Simulation summary

We ran harmonic transition-state theory on rev-vdW-DF2 on the reaction Rh(MeCp)(chd)* → Rh(cyclo[C(CH2)CHCHCHCH])(chd)* + H* on Rh(211) precovered with 1.7 (MeCp) per nm² (1.78 nm² cell, chd: 1,3-cyclohexadiene) (remark: this method missed its lab check on clean surfaces' barriers; the layer has a lower arrangement that the search missed; may be too fast, as any rise to the separated fragments isn't counted) and found that its log10 of the reaction probability per collision from the gas (300 °C, if the layer doesn't block it) is 0.0. We ran r²SCAN+rVV10 on the band of the antisymmetric Ti-O stretch of O bonded to C and Ti (mixed with the O-C stretch of CH3 bonded to O; one mode per cell) at the reacting site after the step Hf-O-H* + Ti(OMe)4 → Hf-O-Ti(OMe)3* + MeOH (earlier: HfCl4 binds at O-H and loses Cl as HCl, then H2O replaces the grafted group's Cl with OH, releasing HCl (three times)) on SiO₂(101) (α-cristobalite, 4.9 single silanols/nm²) (1.6 nm² cell) (remark: not checked against measurements; the product may have lower forms) and found that its infrared intensity (per cell, field normal to the surface) is 42 km/mol. We ran CCSD(T)//ωB97X-D3(BJ) on the gas-phase ion-pair formation e⁻ + ZrCl2(NEtMe) → ZrCl(NEtMe)⁺ (rearranged) + Cl⁻ + e⁻ (remark: not checked against measurements) and found that its thermochemical threshold energy at 0 K is 7.72 eV. We ran r²SCAN on missing O atom with F added, near the boundary of amorphous HfO₂ on amorphous Al₂O₃ (5.5 Å into the amorphous HfO2 from interface 1) (remark: one site in one model; includes a wider rearrangement of the stack; not checked against measurements) and found that its binding energy (positive if bound) relative to interstitial F 5.2 Å into the amorphous HfO2 (Fermi level at the CBM of amorphous HfO2) is -0.71 eV. When vacancy-mediated Ni diffusion in molybdenum monocarbide (#187) (on C's site, paired with a vacancy of C) is calculated with r²SCAN (remark: not checked against measurements; activation energies built on it missed their lab check), the migration barrier (within the (001) plane) is 1.98 eV, the upper bound on the migration barrier (in all three dimensions) is 3.92 eV and the top of the highest hop in which the guest moves (above the lowest guest-vacancy pair) is 0.19 eV. We ran LAK on r²SCAN geometries on an O atom (bonded to 2 In and 2 Zn; 2.98 Å from the defect) at an O vacancy (charge 0; the missing O was bonded to 2 In and 2 Zn; nearest metals In at 1.5 Å, Zn at 1.9 Å, Zn at 2.4 Å, In at 2.5 Å and Zn at 2.9 Å) in In-Zn-O in the amorphous phase (In:Zn at. ratio 1:2) (remark: such values missed their lab check; a learned potential made the glass; includes a lasting rearrangement of the glass) and found that its quadrupole coupling C_Q of ¹⁷O is 3.02 MHz. We ran HSE06-D3(BJ)//r²SCAN+rVV10 on the etch step (*Si)2GeCl2 + HCl(g) → (*Si)GeCl3 + *SiH (HCl breaking the Ge-Si back bond; once the site has reacted with 1 HCl) on Si₀.₅Ge₀.₅(100)-2×1 with one Cl saturating the dangling bond of each dimer atom (at the Ge that starts bonded to Cl at 2.17, Cl at 2.19, Si at 2.41 and Si at 2.43 Å, whose 2.43 Å bond breaks, 1.22 nm² cell) (remark: includes the strain of a crowded layer; its k-points omit Γ, so the gap may be too wide; one random arrangement of the alloy) and found that its theoretical gap of the thin slab with its surface states (before the step) is 1.89 eV, its highest occupied level of the slab (before the step, relative to vacuum) is -6.61 eV, its lowest unoccupied level of the slab (before the step, relative to vacuum) is -4.72 eV, its theoretical gap of the thin slab with its surface states (at the transition state) is 1.06 eV and its theoretical gap of the thin slab with its surface states (with the products adsorbed) is 2.00 eV. When Cᵢ in gamma-indium monoselenide (#160) is calculated with DD-RSH-CAM (remark: a lower state may be missing; this method missed its lab check), the transition level above valence band (+1/0) is 0.17 eV, the transition level above valence band (0/-1) is 0.75 eV and the transition level below conduction band (0/-1) is 0.69 eV. We ran ωB97M-V//r²SCAN+rVV10 on the reaction O-H* + Zr(NMe2)4 → O-Zr(NMe2)3* + HNMe2 (first ligand exchange) on hydroxylated β-Ga₂O₃ substrate, (010) face, OH site density 5.8 nm^-2 (terminal) and 5.8 nm^-2 (bridging) (1.37 nm² cell) (remark: not checked against measurements; a surface atom is also pulled from its site; other bonds change too) and found that its reaction energy (from the separated reactants to the separated products) is -1.82 eV and its desorption energy of the gaseous product is 1.00 eV. When the V_Al–Br complex in IrAl (#221) (Br next to 8 Ir and 6 Al) is calculated with r²SCAN (remark: the real crystal is probably full of vacancies, unlike this ideal one; rough, from a coarse k-mesh), the relaxation volume is 10.6 Å³. We ran HSE06 on r²SCAN geometries on a Ga atom (bonded to 4 O at 1.81 to 1.91 Å) in amorphous indium gallium zinc oxide with an atomic ratio of In:Ga:Zn = 3:2:1 (defect-free, quenched sample 3) (remark: such values missed their lab check; a learned potential made the glass) and found that its quadrupole coupling C_Q of ⁷¹Ga is 22.6 MHz. We ran r²SCAN ΔSCF on an O atom (bonded to 2 Hf at 2.09 to 2.10 Å and 2 Zr at 2.16 to 2.49 Å; 2.4 Å from the defect's centre; 3.5 Å into the orthorhombic Hf0.5Zr0.5O2 from the electrode's outer plane that the polarization points towards) at an O vacancy (4.1 Å into the orthorhombic Hf0.5Zr0.5O2 from the electrode's outer plane that the polarization points towards) in a stack of orthorhombic Hf₀.₅Zr₀.₅O₂ film between (001)-oriented tungsten electrodes (remark: atoms' shifts narrowly missed their lab check; one small model of the interface) and found that its core-level O 1s binding-energy shift (relative to the same atom without the defect) is 0.06 eV. When the reaction Ru(acac)2(CO)2* → Ru(CH3C(O)CHC(CH2)O)(acac)(CO)2* + H* on Ru(10-15) (acac: acetylacetonate) is calculated with harmonic transition-state theory on rev-vdW-DF2 (remark: this method missed its lab check on barriers; the barrier may be far too high, as the path may not begin at the reactant's lowest pose), the log10 of the forward rate constant in s⁻¹ (200 °C) is 8.6, the log10 of the forward rate constant in s⁻¹ (300 °C) is 9.2 and the log10 of the forward rate constant in s⁻¹ (400 °C) is 9.7. When the Ti-N pair (Ti on Al's site and interstitial N) in RuAl (Pm-3m) (CsCl type structure, 108-site supercell, 4.51 Å apart, sharing 1 host neighbour, N beside 2 Al and 4 Ru) is calculated with r²SCAN (remark: not checked against measurements), the binding energy (positive if they attract) is -0.004 eV. When C_Si in beta-silicon nitride (with the pure elements as reservoirs) is calculated with HSE (remark: not checked against measurements), the formation energy with Fermi level in mid gap is 5.83 eV, the most stable charge with Fermi level in mid gap is 0.00 e, the formation energy with Fermi level at valence band top (charge +1) is 5.39 eV, the formation energy with Fermi level at valence band top (charge 0) is 5.83 eV and the formation energy with Fermi level at valence band top (charge -2) is 14.34 eV. We ran r²SCAN on the 13 non-hydroxyl O atoms (those within 4 Å of the defect) at interstitial H (charge -1; as a hydroxyl; nearest metals In at 2.5 Å, In at 2.6 Å, In at 2.6 Å, In at 2.7 Å and In at 3.0 Å) in a-In₂O₃ (remark: not checked against measurements; a learned potential made the glass; it may ionize in a larger cell; metals trap two of the electrons, and in HSE06 such forms are almost never as stable as charge +1; includes a lasting rearrangement of the glass; without the cell's charged background, about 0.2 eV higher per unit of positive charge) and found that its mean initial-state O 1s binding-energy shift (relative to the same atoms without the defect) is -0.02 eV.